Computed values

Q: What does rev-vdW-DF2 give for a lone Pd atom adsorbed on H-covered Si(100)-2×1 (two H per dimer, one on each Si atom) (surface reactions not excluded) (remark: the same calculation in r2SCAN+rVV10 missed its lab check; an atom lies within the surface; it reacts with the surface, and a lower structure may well be missing)?
A: The single-atom adsorption strength relative to the gas-phase atom (higher = more strongly bound) is 3.59 eV.